First-principles data

We ran PBE on AlInO5P (P1, no. 1) (remark: doubtful: it includes the strain energy of another functional's geometry) and found that its energy of mixing from In2PO5 and Al2PO5 in the P-1 structure is -31.43 meV/atom.